DFT results

| compound | case | functional | remark | result |
|---|---|---|---|---|
| gas-phase reaction Ni(acac)2 + HF → NiF(acac) + Hacac | acac: acetylacetonato | CCSD(T)//PBE0-D3(BJ) | not checked against measurements; the saddle lies below the separated products; a ground state's spin is unsure; the products need a change of spin; the barrier from the reactants' complex may be much higher | Δ‡H (one step, 298 K, from separated reactants) 61.6 kJ mol⁻¹ |
| SiH2Cl2_ad on the CoSi(100) facet terminated by both Co and Si and already bearing Cl adatoms at an areal density of 8.5 nm⁻² | cell cross-section 1.17 nm^2 | optB88-vdW//rev-vdW-DF2 | the same calculation in rev-vdW-DF2 missed its lab check on clean surfaces; the surface itself rearranges; it may split as it lands | chemisorption or physisorption energy (negative if bound) -0.43 eV |